m-zirconia, pair made of carbon replacing oxygen and fluorine replacing oxygen, charge -1, on the O site with 4 Zr at 2.15 to 2.27 Å and the O site with 3 Zr at 2.05 to 2.16 Å by r²SCAN -> Zr Bader charge (mean of 2 atoms, 1.8 Å from defect centre) 2.50 e, partial charge q from Bader analysis of one O atom 2.7 Å away from the defect center, the lower in signed value of 2 types there -1.36 e, net Bader charge of one oxygen atom located 2.7 Å from the center of the defect, for the higher-valued of 2 kinds of site there -1.30 e, net Bader charge of one zirconium atom located 2.8 Å from the centre of the defect 2.53 e, net Bader charge of one oxygen atom located 2.9 Å from the centre of the defect -1.36 e, net Bader charge of one oxygen atom located 3.0 Å from the centre of the defect -1.35 e